{"compound": "Fr2LiYbI6", "space_group": "#225", "method": "r2SCAN+rVV10", "bare plasma frequency ω_pl [eV]": 0.71, "Fermi velocity v_F (rms) [×10⁵ m/s]": 1.08, "product of resistivity and mean free path [×10⁻¹⁶ Ω m²]": 117, "current spin polarization [%]": -61}